Simulation summary

Q: What does r2SCAN meta-GGA give for ScNbC (Pmmn)?
A: The interband ε2 at 3 eV is 9.9 and the interband ε2 at 5 eV is 10.

Task: estimate the r2SCAN meta-GGA result for Cs₂AgAu (Amm2).
Answer: interband ε2 at 0.5 eV 8.6, interband ε2 at 0.75 eV 10, interband ε2 at 1 eV 9.7, interband ε2 at 1.25 eV 8.4, interband ε2 at 1.5 eV 9.9 and interband ε2 at 2 eV 8.0

Task: estimate the r2SCAN meta-GGA result for Ti₃NiRh₂GaAl₂ (Amm2).
Answer: interband ε2 at 0.5 eV 22, interband ε2 at 0.75 eV 35, interband ε2 at 1 eV 56, interband ε2 at 1.25 eV 44, interband ε2 at 1.5 eV 34 and interband ε2 at 2 eV 27

Q: What does r2SCAN+rVV10 give for La₄SnSiTe₂ (P2/m)?
A: The interband ε2 at 0.5 eV is 19, the interband ε2 at 0.75 eV is 15, the interband ε2 at 1 eV is 14, the interband ε2 at 1.25 eV is 13, the interband ε2 at 1.5 eV is 12 and the interband ε2 at 2 eV is 8.7.

Task: estimate the r2SCAN meta-GGA result for Sr₃Pd₄Sn₂As₂ (P-3m1).
Answer: interband ε2 at 0.5 eV 19, interband ε2 at 0.75 eV 47, interband ε2 at 1 eV 32, interband ε2 at 1.25 eV 15, interband ε2 at 1.5 eV 10 and interband ε2 at 2 eV 7.8

Task: estimate the r2SCAN meta-GGA result for La2CuAg (Pmn21).
Answer: interband ε2 at 3 eV 6.5 and interband ε2 at 5 eV 4.2

Task: estimate the r2SCAN meta-GGA result for YPtAu (Cmcm).
Answer: interband ε2 at 3 eV 15 and interband ε2 at 5 eV 8.0

Q: What does r2SCAN meta-GGA give for Co₂RuZnN (P4/mmm)?
A: The interband ε2 at 0.5 eV is 36, the interband ε2 at 0.75 eV is 46, the interband ε2 at 1 eV is 43, the interband ε2 at 1.25 eV is 39, the interband ε2 at 1.5 eV is 37 and the interband ε2 at 2 eV is 21.

Q: What does r2SCAN meta-GGA give for AgGa₁₄Al (P4/mmm)?
A: The interband ε2 at 0.5 eV is 273, the interband ε2 at 0.75 eV is 132, the interband ε2 at 1 eV is 87, the interband ε2 at 1.25 eV is 71, the interband ε2 at 1.5 eV is 45 and the interband ε2 at 2 eV is 18.

Q: What does r2SCAN meta-GGA give for Y2CuZn (P4/mmm)?
A: The interband ε2 at 3 eV is 9.8 and the interband ε2 at 5 eV is 6.1.

Q: What does r2SCAN meta-GGA give for Co₂HfIn (P4/mmm)?
A: The interband ε2 at 0.5 eV is 18, the interband ε2 at 0.75 eV is 8.2, the interband ε2 at 1 eV is 10, the interband ε2 at 1.25 eV is 18, the interband ε2 at 1.5 eV is 21 and the interband ε2 at 2 eV is 22.

Q: What does r2SCAN meta-GGA give for Nb₂FeB₂ (Cmmm)?
A: The interband ε2 at 3 eV is 18 and the interband ε2 at 5 eV is 14.

Task: estimate the r2SCAN meta-GGA result for Sr₃In₃Al₂ (C2/m).
Answer: interband ε2 at 3 eV 9.4 and interband ε2 at 5 eV 3.9

Task: estimate the r2SCAN meta-GGA result for Ti₃GaN (Pm-3m).
Answer: interband ε2 at 0.5 eV 50, interband ε2 at 0.75 eV 37, interband ε2 at 1 eV 29, interband ε2 at 1.25 eV 22, interband ε2 at 1.5 eV 17 and interband ε2 at 2 eV 21

Task: estimate the r2SCAN meta-GGA result for Zr₃Mn (P4/mmm).
Answer: interband ε2 at 3 eV 14 and interband ε2 at 5 eV 8.9

Task: estimate the r2SCAN meta-GGA result for CaNbRu (P4/nmm).
Answer: interband ε2 at 3 eV 17 and interband ε2 at 5 eV 11

Task: estimate the r2SCAN meta-GGA result for HfCrFe (Imma).
Answer: interband ε2 at 0.5 eV 37, interband ε2 at 0.75 eV 37, interband ε2 at 1 eV 35, interband ε2 at 1.25 eV 33, interband ε2 at 1.5 eV 34 and interband ε2 at 2 eV 30

Task: estimate the r2SCAN+rVV10 result for La4SiSbS2 (P2/m).
Answer: interband ε2 at 0.5 eV 2.0, interband ε2 at 0.75 eV 2.5, interband ε2 at 1 eV 5.7, interband ε2 at 1.25 eV 8.3, interband ε2 at 1.5 eV 9.1 and interband ε2 at 2 eV 6.3

Task: estimate the r2SCAN meta-GGA result for Ni₅Pd₃ (P4/mmm).
Answer: interband ε2 at 3 eV 10 and interband ε2 at 5 eV 5.0

Q: What does r2SCAN meta-GGA give for Sc₄InAlN₂ (P-6m2)?
A: The interband ε2 at 0.5 eV is 33, the interband ε2 at 0.75 eV is 30, the interband ε2 at 1 eV is 13, the interband ε2 at 1.25 eV is 12, the interband ε2 at 1.5 eV is 12 and the interband ε2 at 2 eV is 12.

Task: estimate the r2SCAN meta-GGA result for La₂Zn₄Ga₃Al (P-4m2).
Answer: interband ε2 at 3 eV 18 and interband ε2 at 5 eV 8.8

Q: What does r2SCAN meta-GGA give for Sr₂MgCuZn₂ (Ibam)?
A: The interband ε2 at 3 eV is 4.9 and the interband ε2 at 5 eV is 3.2.

Task: estimate the r2SCAN meta-GGA result for Y2Ir3PdGa4 (P-4m2).
Answer: interband ε2 at 0.5 eV 86, interband ε2 at 0.75 eV 48, interband ε2 at 1 eV 38, interband ε2 at 1.25 eV 24, interband ε2 at 1.5 eV 20 and interband ε2 at 2 eV 17

Q: What does r2SCAN meta-GGA give for VW₄Mo (C2/m)?
A: The interband ε2 at 3 eV is 23 and the interband ε2 at 5 eV is 23.